DFT results

an isolated pair of neutral Sc and Bi atoms, lowest electronic state found, relative to the separate atoms / scalar-relativistic r²SCAN (remark: not checked against measurements; lacks spin-orbit coupling, which matters here) / interaction energy (1.8 Å apart): 8.120 eV / interaction energy (2 Å apart): 2.224 eV / interaction energy (2.2 Å apart): -0.585 eV / interaction energy (2.4 Å apart): -1.657 eV
an isolated pair of neutral Br and Zr atoms, lowest electronic state found, relative to the separate atoms / scalar-relativistic MP2 (remark: not checked against measurements) / interaction energy (0.4 Å apart): 4127.1 eV / interaction energy (0.45 Å apart): 2991.3 eV / interaction energy (0.5 Å apart): 2201.3 eV / interaction energy (0.6 Å apart): 1170.2 eV / interaction energy (0.7 Å apart): 676.7 eV / interaction energy (0.8 Å apart): 420.7 eV
isolated V⁰–Sb⁰ atom pair, zero of energy at infinitely separated atoms, lowest electronic state obtained / scalar-relativistic PBE0 (remark: not checked against measurements) / interaction energy (1.2 Å apart): 73.30 eV / interaction energy (1.3 Å apart): 48.07 eV / interaction energy (1.4 Å apart): 31.45 eV / interaction energy (1.5 Å apart): 20.32 eV / interaction energy (1.6 Å apart): 12.95 eV / interaction energy (1.8 Å apart): 4.603 eV
an isolated pair of neutral Mo and Os atoms, lowest electronic state found, relative to the separate atoms / scalar-relativistic r²SCAN (remark: not checked against measurements) / interaction energy (0.8 Å apart): 646.5 eV / interaction energy (0.9 Å apart): 380.6 eV / interaction energy (1 Å apart): 225.9 eV
isolated Mn⁰–Se⁰ atom pair, zero of energy at infinitely separated atoms, lowest electronic state obtained / scalar-relativistic Hartree-Fock (remark: not checked against measurements) / interaction energy (0.6 Å apart): 775.6 eV / interaction energy (0.7 Å apart): 469.4 eV / interaction energy (0.8 Å apart): 290.3 eV / interaction energy (0.9 Å apart): 180.9 eV / interaction energy (1 Å apart): 114.4 eV / interaction energy (1.1 Å apart): 73.40 eV
isolated P⁰–S⁰ atom pair, zero of energy at infinitely separated atoms, lowest electronic state obtained / scalar-relativistic LDA (remark: not checked against measurements) / interaction energy (0.9 Å apart): 98.05 eV / interaction energy (1 Å apart): 64.44 eV / interaction energy (1.1 Å apart): 39.99 eV / interaction energy (1.2 Å apart): 22.80 eV / interaction energy (1.3 Å apart): 11.30 eV / interaction energy (1.4 Å apart): 3.893 eV
an isolated pair of neutral Ca and Sc atoms, lowest electronic state found, relative to the separate atoms / scalar-relativistic CCSD(T) (remark: not checked against measurements) / interaction energy (0.25 Å apart): 5194.5 eV / interaction energy (0.3 Å apart): 3419.1 eV / interaction energy (0.35 Å apart): 2343.9 eV / interaction energy (0.4 Å apart): 1657.9 eV / interaction energy (0.45 Å apart): 1204.0 eV / interaction energy (0.5 Å apart): 900.0 eV
isolated Ne⁰–P⁰ atom pair, zero of energy at infinitely separated atoms, lowest electronic state obtained / scalar-relativistic Hartree-Fock (remark: not checked against measurements) / interaction energy (0.1 Å apart): 11167.8 eV / interaction energy (0.125 Å apart): 7845.9 eV / interaction energy (0.15 Å apart): 5800.3 eV / interaction energy (0.2 Å apart): 3453.6 eV / interaction energy (0.25 Å apart): 2184.1 eV / interaction energy (0.3 Å apart): 1445.6 eV